Si(OEt)4 adsorbed on Si(100)-(2×1), with one OH and one H on each dimer, and every OH on the same side of the row (adsorbed as the whole molecule, 0.85 per square nanometre) was studied in ωB97M-V//r2SCAN+rVV10 (remark: not checked against measurements), where its E_slab+ads − E_slab − E_ads,free equals -1.00 eV.
Within r2SCAN+rVV10, InMe3 adsorbed on dried amorphous SiO2, with strained, exposed Si and 1.4 free OH per nm² (coverage 0.69 per nm², intact) (remark: this method missed its lab check; one small patch, and a learned potential made the glass; the surface is metastable, as it has a lower form; at best metastable, as a reacted form is lower in r2SCAN+rVV10) is found to have an E_slab+ads − E_slab − E_ads,free of -0.84 eV.
TiCl4 on chlorinated monoclinic HfO2(-111) with 2.3 singly coordinated (terminal) and 6.9 bridging Cl per nm² (adsorbed as the whole molecule, 0.76 per square nanometre) was studied in ωB97M-V//r2SCAN+rVV10 (remark: not checked against measurements), where its E_slab+ads − E_slab − E_ads,free equals -0.44 eV.
Within r2SCAN+rVV10, SiCl4 on the AlN(10-10) surface, terminated by F on the outermost Al and H on the outermost N, one per atom (adsorbed as the whole molecule, 1.08 per square nanometre) (remark: not checked against measurements) is found to have an E_slab+ads − E_slab − E_ads,free of -0.47 eV.
Within rev-vdW-DF2, RhCp(CO)2 adsorbed on Rh(111) precovered with 1.3 (Cp) per nm² (slab cell with a surface area of 1.57 nm²) (remark: this method missed its lab check on clean surfaces; it may split as it lands) is found to have a chemisorption or physisorption energy (negative if bound) of -3.24 eV.
Within rev-vdW-DF2//r2SCAN+rVV10, pyridine adsorbed on Si0.5Ge0.5(100), with OH on each dimer's Si and H on its Ge, on alternate sides of the row (adsorbed as the whole molecule, 0.82 per square nanometre) (remark: not checked against measurements; one random arrangement of the alloy) is found to have an E_slab+ads − E_slab − E_ads,free of -0.77 eV.
RuF4 on Al-terminated RuAl(100) with 5.6 preadsorbed CH3 per nm² (slab cell with a surface area of 1.07 nm²) was studied in RPBE//rev-vdW-DF2 (remark: the same calculation in rev-vdW-DF2 missed its lab check on clean surfaces; the layer rearranges into a higher form than its reference, and a lower one may exist), where its chemisorption or physisorption energy (negative if bound) equals -5.02 eV and its coverage-induced change in adsorption energy from the clean surface (positive if weaker) equals 2.12 eV.
Hf(NEtMe)4 adsorbed on β-Si3N4(0001) with 6.0 NH2 and 6.0 NH per nm² (coverage 0.67 per nm², intact) was studied in HSE06-D3//r2SCAN+rVV10 (remark: not checked against measurements), where its E_slab+ads − E_slab − E_ads,free equals -0.95 eV.
Within r2SCAN+rVV10//rev-vdW-DF2, atomic I adsorbed on Al-terminated θ-CuAl2(001) precovered with 10.9 Al per nm² (slab cell with a surface area of 1.46 nm²) (remark: the same calculation in rev-vdW-DF2 missed its lab check on clean surfaces) is found to have a chemisorption or physisorption energy (negative if bound) of -3.14 eV and a coverage-induced change in adsorption energy from the clean surface (positive if weaker) of -0.16 eV.
Within RPBE-D3//r2SCAN+rVV10, SiHMe3 adsorbed on hydroxylated monoclinic ZrO2(-111), with 4.5 bridging OH per nm² (coverage 0.75 per nm², intact) (remark: not checked against measurements) is found to have an E_slab+ads − E_slab − E_ads,free of -0.69 eV.
MoH2Cp2 adsorbed on Mo(321) was studied in RPBE//rev-vdW-DF2 (remark: the same calculation in rev-vdW-DF2 missed its lab check), where its chemisorption or physisorption energy (negative if bound) equals -2.20 eV and its formation energy, ΔE_form, using solid Mo, CH4 gas and H2 gas as references equals 10.92 eV.
SiH3OC(CF3)(CHC(CF3)(O)) on Ir(211) was studied in RPBE//rev-vdW-DF2 (remark: the same calculation in rev-vdW-DF2 missed its lab check; some starts fell apart, so it may be short-lived), where its chemisorption or physisorption energy (negative if bound) equals -0.75 eV and its ΔEf (references: H2O(g), CH4(g), SiH4(g), HF(g), H2(g)) equals 10.56 eV.
Within rev-vdW-DF2, Cu(111) with adsorbed SiH3 and no other surface species or termination layer (adsorbed as the whole molecule, 1.14 per square nanometre) (remark: the same calculation in r2SCAN+rVV10 missed its lab check) is found to have an E_slab+ads − E_slab − E_ads,free of -2.22 eV.
Within r2SCAN+rVV10//rev-vdW-DF2, Ni(CO)4* on Ni/Si-terminated NiSi(111) with Si* preadsorbed at 5.2 nm⁻² (slab cell with a surface area of 1.16 nm²) (remark: the same calculation in rev-vdW-DF2 missed its lab check on clean surfaces; the surface itself rearranges; an adsorbed state may be short-lived) is found to have a chemisorption or physisorption energy (negative if bound) of -0.73 eV and a coverage-induced change in adsorption energy from the clean surface (positive if weaker) of 0.74 eV.
O2 on Ru(0001) precovered with 1.3 ethylbenzene molecules per nm² (1.59 nm² cell, PhEt: ethylbenzene) was studied in optB88-vdW//rev-vdW-DF2 (remark: the same calculation in rev-vdW-DF2 missed its lab check on clean surfaces; an adsorbed state may be short-lived), where its chemisorption or physisorption energy (negative if bound) equals -2.30 eV.
Al(111) with adsorbed AlCl3 and no other surface species or termination layer (adsorbed as the whole molecule, 0.91 per square nanometre) was studied in r2SCAN+rVV10 (remark: this method missed its lab check; counts from the monomer, though the vapour can be largely dimers), where its E_slab+ads − E_slab − E_ads,free equals -1.22 eV.